DFT results

When gaseous BMe2(dmae) (name: (2-dimethylaminoethoxy)dimethylborane) is calculated with ωB97M-V//ωB97X-D3(BJ) (remark: not checked against measurements), the ionization energy without geometry relaxation is 8.56 eV and the adiabatic IP (cation fragments into a weakly bound complex) is 7.66 eV.